DFT results

We ran DFT-r2SCAN on rock-salt ZrN [Fm-3m] (+3.6% biaxial strain in the (001) plane, other dimensions held) and found that its resistivity–mean free path product in the basal plane is 7.276 10⁻¹⁶ Ω m², its ρ_0 × λ (∥ c) is 6.773 10⁻¹⁶ Ω m², its ΔE vs. the undeformed cell is 57.08 meV per atom and its ⟨σ_∥⟩ (tension positive) is 18.91 GPa.
When zinc-blende AlP (at 1.5 GPa) is calculated with DFT-r2SCAN, the m_e* is 0.32 m_0.